DFT results

antipolar orthorhombic (Pbca) ZrO2 with Lu on 6.25% of the cation sites and compensating vacancies on 1.56% of the O sites (clamped to the polar phase's (001) plane at -2% biaxial strain, in its own lowest orientation, one quasi-random Zr30Lu2O63 cell) was studied in HSE06 on r2SCAN+rVV10 geometries (remark: not checked against measurements), where its energy relative to the polar Pca21 film equals -31.9 meV per formula unit. O-deficient, Gd-doped monoclinic HfO2 (P21/c), 6.25% of cation sites holding Gd and 1.56% of O sites empty for charge neutrality (clamped to the polar phase's (111) plane at -2% biaxial strain, in its own lowest orientation, one quasi-random Hf30Gd2O63 cell) was studied in HSE06 on r2SCAN+rVV10 geometries (remark: not checked against measurements; the monoclinic phase is strongly distorted), where its energy relative to the polar Pca21 film equals -28.0 meV per formula unit. Within r2SCAN+rVV10, antipolar orthorhombic (Pbca) ZrO2 with Er on 6.25% of the cation sites and compensating vacancies on 1.56% of the O sites (clamped to the polar phase's (001) plane at +2% biaxial strain, in its own lowest orientation, one quasi-random Zr30Er2O63 cell) (remark: not checked against measurements) is found to have an energy relative to the polar Pca21 film of -18.6 meV per formula unit. O-deficient, Y-doped monoclinic HfO2 (P21/c), 6.25% of cation sites holding Y and 1.56% of O sites empty for charge neutrality (clamped to the polar phase's (111) plane at +2% biaxial strain, in its own lowest orientation, one quasi-random Hf30Y2O63 cell) was studied in HSE06 on r2SCAN+rVV10 geometries (remark: not checked against measurements), where its energy relative to the polar Pca21 film equals 2.8 meV per formula unit. Within HSE06 on r2SCAN+rVV10 geometries, polar orthorhombic (Pca21) Hf0.5Zr0.5O2 with Al on 6.25% of the cation sites and Ta on 6.25% of the cation sites (clamped to the polar phase's (001) plane at 0% biaxial strain, in its own lowest orientation, one quasi-random Hf14Zr14Al2Ta2O64 cell) (remark: not checked against measurements) is found to have an energy relative to the polar Pca21 film of 0.0 meV per formula unit. Within PBEsol, monoclinic ZrO2 (P21/c) alloyed with Ce at 12.5% of the metal sites (clamped to the polar phase's (001) plane at -2% biaxial strain, in its own lowest orientation, one quasi-random Zr28Ce4O64 cell) (remark: not checked against measurements; the monoclinic phase is strongly distorted) is found to have an energy relative to the polar Pca21 film of -16.3 meV per formula unit. Within HSE06 on r2SCAN+rVV10 geometries, antipolar orthorhombic (Pbca) ZrO2 with La on 6.25% of the cation sites and compensating vacancies on 1.56% of the O sites (clamped to the polar phase's (001) plane at +1% biaxial strain, in its own lowest orientation, one quasi-random Zr30La2O63 cell) (remark: not checked against measurements) is found to have an energy relative to the polar Pca21 film of -1.2 meV per formula unit. Within r2SCAN+rVV10, polar orthorhombic Hf0.5Zr0.5O2 with Sn substituting for 6.25% of the cations (clamped to the polar phase's (001) plane at 0% biaxial strain, in its own lowest orientation, one quasi-random Hf15Zr15Sn2O64 cell) (remark: not checked against measurements) is found to have an energy relative to the polar Pca21 film of 0.0 meV per formula unit. Within LDA, the antipolar Pbca phase of ZrO2 with Ga substituted on 6.25% of the cation sites and 1.56% of the O sites vacant for charge compensation (clamped to the polar phase's (001) plane at +2% biaxial strain, in its own lowest orientation, one quasi-random Zr30Ga2O63 cell) (remark: not checked against measurements) is found to have an energy relative to the polar Pca21 film of -4.0 meV per formula unit. Within r2SCAN+rVV10, monoclinic (P21/c) Hf0.5Zr0.5O2 with N on 3.12% of the anion sites and compensating vacancies on 1.56% of the O sites (clamped to the polar phase's (111) plane at +2% biaxial strain, in its own lowest orientation, one quasi-random Hf16Zr16O61N2 cell) (remark: not checked against measurements) is found to have an energy relative to the polar Pca21 film of -17.9 meV per formula unit. monoclinic Hf0.5Zr0.5O2 (P21/c) alloyed with Ti at 12.5% of the metal sites (clamped to the polar phase's (001) plane at 0% biaxial strain, in its own lowest orientation, one quasi-random Hf14Zr14Ti4O64 cell) was studied in r²SCAN (remark: not checked against measurements), where its energy relative to the polar Pca21 film equals -46.5 meV per formula unit. the monoclinic P21/c phase of HfO2 with 1.56% uncompensated vacancies on the O sublattice (clamped to the polar phase's (001) plane at 0% biaxial strain, in its own lowest orientation, Hf32O63 cell) was studied in r2SCAN+rVV10 (remark: not checked against measurements), where its energy relative to the polar Pca21 film equals -33.7 meV per formula unit. polar o-Hf0.5Zr0.5O2 with 3.12% of the cations replaced by Sr and 1.56% of the O sites left vacant as compensation (clamped to the polar phase's (001) plane at 0% biaxial strain, in its own lowest orientation, one quasi-random Zr16Hf15SrO63 cell) was studied in r²SCAN (remark: not checked against measurements), where its energy relative to the polar Pca21 film equals 0.0 meV per formula unit. O-deficient, Ba-doped monoclinic Hf0.5Zr0.5O2 (P21/c), 3.12% of cation sites holding Ba and 1.56% of O sites empty for charge neutrality (clamped to the polar phase's (001) plane at 0% biaxial strain, in its own lowest orientation, one quasi-random Zr16Hf15BaO63 cell) was studied in HSE06 on r2SCAN+rVV10 geometries (remark: not checked against measurements), where its energy relative to the polar Pca21 film equals -39.4 meV per formula unit. antipolar orthorhombic (Pbca) ZrO2 with Y on 12.5% of the cation sites and compensating vacancies on 3.12% of the O sites (clamped to the polar phase's (111) plane at +2% biaxial strain, in its own lowest orientation, one quasi-random Zr28Y4O62 cell) was studied in r2SCAN+rVV10 (remark: not checked against measurements; the polar phase is strongly distorted; a more distorted form of the stress-free polar phase is lower), where its energy relative to the polar Pca21 film equals -25.2 meV per formula unit. the antipolar Pbca phase of HfO2 with Ba substituted on 6.25% of the cation sites and 3.12% of the O sites vacant for charge compensation (clamped to the polar phase's (111) plane at -2% biaxial strain, in its own lowest orientation, one quasi-random Hf30Ba2O62 cell) was studied in HSE06 on r2SCAN+rVV10 geometries (remark: not checked against measurements), where its energy relative to the polar Pca21 film equals -38.3 meV per formula unit.